Simulation summary

Rb3RhH6 (space group Fm-3m) (-0.8% uniaxial strain along [110]) was studied in MVS, where its calculated min. direct gap equals 3.353 eV.

Within revTPSS, Mg2BaSb2 (space group C2/c) is found to have a calculated min. direct gap of 1.298 eV.